First-principles data

1. Zn3V2O8 (R-3m), -2% biaxial strain in the (0001) plane: PBEsol energy relative to the unstrained structure 6.601 meV atom⁻¹, mean biaxial stress (tension positive) -4.419 GPa
2. K3TeO3F3 (R3), +3% biaxial strain in the (0001) plane, other dimensions held: r2SCAN (remark: doubtful: two programs disagree under PBEsol) energy relative to the unstrained structure 7.555 meV atom⁻¹
3. Ag2HgGeSe4 (Pmn21, #31), -1% biaxial strain parallel to (001): PBEsol energy relative to the unstrained structure 1.294 meV atom⁻¹, mean biaxial stress (tension positive) -0.758 GPa
4. Ba2PtCu (R3m), -1.5% biaxial strain in the (0001) plane: PET-OMat-S (machine-learned potential) energy relative to the unstrained structure 4.026 meV atom⁻¹, mean biaxial stress (tension positive) -1.143 GPa
5. Cu2CdGeTe4 (I-4, #82), -4.5% biaxial strain parallel to (001): PBEsol energy relative to the unstrained structure 24.39 meV atom⁻¹, mean biaxial stress (tension positive) -3.118 GPa
6. Ba2La2Cu2Se3S3 (Pm, #6), +4.5% biaxial strain parallel to (001): PET-MAD-S 1.6+D3(BJ) (machine-learned potential) energy relative to the unstrained structure 30.69 meV atom⁻¹, mean biaxial stress (tension positive) 3.628 GPa
7. platinum phosphide PtP (R-3m, #166), -1.5% biaxial strain parallel to (0001): PET-MAD-S 1.6 (machine-learned potential) energy relative to the unstrained structure 4.725 meV atom⁻¹, mean biaxial stress (tension positive) -2.787 GPa
8. Ga4Al3N3As4 (Imm2), +2% biaxial strain in the (010) plane: r2SCAN energy relative to the unstrained structure 8.833 meV atom⁻¹, mean biaxial stress (tension positive) 4.083 GPa
9. LaMnSbO6 (P312, #149), -2% biaxial strain parallel to (0001): PET-OMat-S (machine-learned potential) energy relative to the unstrained structure 9.208 meV atom⁻¹, mean biaxial stress (tension positive) -5.523 GPa
10. intermetallic Ta3NbRu4 (I4/mmm, #139), -1.6% uniaxial deformation along [110]: PET-MAD-S 1.6 (machine-learned potential) energy relative to the unstrained structure 2.854 meV atom⁻¹, stress along the uniaxial loading direction (positive for tension) -3.781 GPa
11. titanium molybdenum germanide Ti2MoGe6 (C222, #21), +1% biaxial strain parallel to (001): SevenNet-l3i5 (machine-learned potential) energy relative to the unstrained structure 2.332 meV atom⁻¹, mean biaxial stress (tension positive) 2.297 GPa
12. indium aluminum phosphide InAl3P4 (Amm2, #38), +1% biaxial strain parallel to (100): PBEsol energy relative to the unstrained structure 2.120 meV atom⁻¹, mean biaxial stress (tension positive) 1.585 GPa
13. TiMo2TaSi4 (Pmm2), +2.4% biaxial strain in the (100) plane: SevenNet-0 (machine-learned potential) energy relative to the unstrained structure 11.33 meV atom⁻¹, mean biaxial stress (tension positive) 4.584 GPa
14. Hf3Ti2Se9Te (P3m1, #156), -3% uniaxial deformation along [11-20]: r2SCAN+D3(BJ) energy relative to the unstrained structure 8.357 meV atom⁻¹, stress along the uniaxial loading direction (positive for tension) -3.576 GPa
15. magnesium phosphide Mg3P2 (C2/m, #12), -0.8% biaxial strain parallel to (001): r2SCAN energy relative to the unstrained structure 1.109 meV atom⁻¹, mean biaxial stress (tension positive) -1.119 GPa
16. Al6N2P3As (P3m1, #156), +1% biaxial strain parallel to (0001): PET-OMat-S (machine-learned potential) energy relative to the unstrained structure 1.876 meV atom⁻¹, mean biaxial stress (tension positive) 1.692 GPa
17. Hg2Mg5S4Se3 (R3m), +4.5% biaxial strain in the (11-20) plane: PET-MAD-S 1.6+D3(BJ) (machine-learned potential) energy relative to the unstrained structure 25.36 meV atom⁻¹, mean biaxial stress (tension positive) 3.740 GPa
18. hafnium zirconium tin nitride Hf4ZrSnN8 (Amm2, #38), +2.4% uniaxial deformation along [010]: PBEsol energy relative to the unstrained structure 10.68 meV atom⁻¹, stress along the uniaxial loading direction (positive for tension) 11.97 GPa
19. ZnS (P63mc), +2.4% uniaxial strain along [11-20], other dimensions held: PBEsol energy relative to the unstrained structure 3.934 meV atom⁻¹, stress along the uniaxial loading direction (positive for tension) 2.995 GPa
20. barium strontium titanium oxide BaSrTi2O6 (P4mm, #99), (001) biaxial strain, ε∥ = +1.6%, ε⊥ = 0: PET-MAD-S 1.6 (machine-learned potential) energy relative to the unstrained structure 7.623 meV atom⁻¹, mean biaxial stress (tension positive) 5.889 GPa
21. intermetallic Fe2CoPd (Cmmm, #65), +1.5% biaxial strain parallel to (001): PET-OMat-S (machine-learned potential) energy relative to the unstrained structure 4.101 meV atom⁻¹, mean biaxial stress (tension positive) 3.457 GPa
22. rubidium gold fluoride RbAuF6 (R-3, #148), (0001) biaxial strain, ε∥ = +1%, ε⊥ = 0: r2SCAN energy relative to the unstrained structure -0.214 meV atom⁻¹, mean biaxial stress (tension positive) 0.485 GPa
23. Ta4IrCu3 (Pmmm), +0.75% uniaxial strain along [010]: SevenNet-0 (machine-learned potential) energy relative to the unstrained structure 0.157 meV atom⁻¹, stress along the uniaxial loading direction (positive for tension) 0.444 GPa
24. magnesium gold antimonide MgAuSb (F-43m, #216), -1% biaxial strain parallel to (001): PET-OMAD-S (machine-learned potential) energy relative to the unstrained structure 0.943 meV atom⁻¹, mean biaxial stress (tension positive) -0.693 GPa